DFT results

We ran r2SCAN+rVV10 shifted to the HSE06 gap on AlSiTe (space group R-3m) and found that its static refractive index n(0) is 2.90, its high-frequency dielectric constant is 8.41, its real refractive index (589 nm) is 3.22, its long-wavelength Δn is 0.158, its double refraction for 589 nm light is 0.196 and its photon energy hν at the 1 per micron onset of direct absorption is 2.68 eV.

We ran r2SCAN meta-GGA on Ti4GaAs (space group P4/mcc, No. 124) and found that its worst-axis ρ0λ is 32.5 ×10⁻¹⁶ Ω m².